Q: What does r2SCAN+rVV10 give for C13H19NO7 (space group P21, monoclinic)?
A: The electron band mass is 8.40 m_e.

Q: What does r2SCAN meta-GGA give for MgGeO3 (space group Pmma)?
A: The electron band mass is 0.36 m_e.

Task: estimate the r2SCAN+rVV10 result for Ga4GeSe7 (space group Pc, monoclinic).
Answer: electron band mass 0.30 m_e

Task: estimate the r2SCAN meta-GGA result for Ag2Sc2GeO6 (space group C2/m).
Answer: electron band mass 0.64 m_e